First-principles data

gaseous SiFClBr, name: bromochlorofluorosilyl radical by ωB97X-D3(BJ) → Hirshfeld charge q(Si) 0.35 e, Hirshfeld charge q(F) -0.19 e, Hirshfeld charge q(Cl) -0.09 e, Hirshfeld charge q(Br) -0.07 e, net Hirshfeld spin population at the Si site 0.68, net Hirshfeld spin population at the F site 0.06
gaseous SiH3Et⁺, doublet, cation of: ethylsilane by ωB97X-D3(BJ) → Hirshfeld charge q(Si) 0.55 e, q_Hirshfeld of each terminal H on the central Si -0.01 e, q_Hirshfeld(Et) 0.47 e, net Hirshfeld spin population at the Si site 0.25, Hirshfeld spin population ρ_spin of each single-atom H substituent on the central Si 0.02, Hirshfeld spin on the Et ligand 0.69
gaseous Si(NMe2)2(NEtMe), name: bis(dimethylamido)(ethylmethylamido)silicon by ωB97X-D3(BJ) → Hirshfeld charge q(Si) 0.30 e, net Hirshfeld charge of each dimethylamido group -0.09 e, NMeEt ligand charge (Hirshfeld) -0.10 e, net Hirshfeld spin population at the Si site 0.63, Hirshfeld spin on each dimethylamide ligand 0.14, Hirshfeld spin on the ethylmethylamide ligand 0.12
gaseous SiF(OMe), name: fluoro(methoxo)silicon by ωB97X-D3(BJ) → Hirshfeld charge q(Si) 0.35 e, Hirshfeld charge q(F) -0.22 e, methoxo ligand charge (Hirshfeld) -0.13 e
gaseous SiI(OMe)3, name: iodotrimethoxysilane by ωB97X-D3(BJ) → Hirshfeld charge q(Si) 0.48 e, Hirshfeld charge q(I) -0.12 e, Hirshfeld charge per OMe ligand -0.12 e
gaseous SiPhCl3⁻, doublet, anion of: trichloro(phenyl)silane by ωB97X-D3(BJ) → Hirshfeld charge q(Si) 0.18 e, Hirshfeld charge on the phenyl ligand -0.31 e, minimum Hirshfeld charge on a single Cl atom -0.33 e, most positive Hirshfeld charge on a single Cl atom -0.22 e, net Hirshfeld spin population at the Si site 0.55, Hirshfeld spin population on the phenyl ligand 0.05
gaseous Si(CF3)Cl⁻, doublet, anion of: chloro(trifluoromethyl)silicon by ωB97X-D3(BJ) → Hirshfeld charge q(Si) -0.28 e, CF3 Hirshfeld charge -0.40 e, Hirshfeld charge q(Cl) -0.32 e, net Hirshfeld spin population at the Si site 0.81, Hirshfeld spin density on the CF3 group 0.11, net Hirshfeld spin population at the Cl site 0.08
gaseous SiCl2(NiPr2)⁺, singlet, cation of: dichloro(diisopropylamido)silicon by ωB97X-D3(BJ) → Hirshfeld charge q(Si) 0.58 e, Hirshfeld charge per Cl atom 0.07 e, Hirshfeld charge on the diisopropylamido ligand 0.29 e